Computed values

Within r2SCAN meta-GGA, Ca$_{2}$LaInSi [I4mm] (-1% (001) biaxial strain) is found to have a mean atomic volume of 29 A^3/atom.
Within HSE06 hybrid DFT, B19 MoPt (uniaxial [100] strain of -0.5%) is found to have a calculated electronic band gap of 0.0 eV.
Within DFT (PBEsol), CrS (chromium(II) sulfide) [P6$_{3}$/mmc] (remark: not the ground state) is found to have a ΔH$_{f}$ of -0.5 eV per atom. In experiments on CrS (phase not stated), the formation enthalpy is -37.2 kcal/mol, or -0.807 eV/atom (298 K).
Within r2SCAN+D4, C$_{2}$H$_{6}$N$_{10}$S$_{2}$ [P$\bar{1}$] (+0.5% (001) biaxial strain) is found to have a calculated electronic band gap of 2.5 eV.
C$_{10}$H$_{14}$O$_{4}$Pt [P$\bar{1}$] was studied in GLLB-SC (remark: doubtful), where its average electron effective mass equals 3.57 m_e.
Within r2SCAN meta-GGA, Sn$_{3}$Ge$_{3}$S$_{2}$Te$_{4}$ [Pm] (remark: doubtful: it includes the strain energy of another functional's geometry) is found to have a ΔH$_{f}$ of -0.1 eV per atom.
Ga$_{4}$AlN$_{2}$Sb$_{3}$ [R3m] was studied in r2SCAN+D4, where its ΔH$_{f}$ equals 0.0 eV per atom.
Sc$_{5}$RuPd$_{4}$ [P4/mmm] was studied in r2SCAN+rVV10, where its ΔH$_{f}$ equals -0.9 eV per atom.
Within DFT (PBEsol), Sr2GaP2O8F2 [P21/c] (+1.5% biaxial strain in the (001) plane, other dimensions held) (remark: without LO-TO splitting) is found to have a top zone-centre optical mode of 1035 cm⁻¹.
Within HSE03+SOC, Mg$_{4}$Hg$_{2}$STe$_{5}$ [P3m1] is found to have a mean atomic volume of 26 A^3/atom.
Hf$_{2}$Pd$_{3}$Au$_{4}$ [C2/m] (uniaxial [010] strain of +1.6%) was studied in r2SCAN meta-GGA, where its lattice constant a equals 9.293 Å, its unit cell dimension b equals 4.061 Å, its unit cell dimension c equals 8.665 Å, its D$_{calc}$ equals 15.92 g/cc, its average nearest-neighbor distance ⟨d$_{NN}$⟩ equals 2.808 Å and its smallest first-neighbour distance of palladium equals 2.763 Å.
K$_{4}$Na$_{2}$SbBi [P$\bar{6}$m2] was studied in WC, where its ΔH$_{f}$ equals -0.5 eV per atom.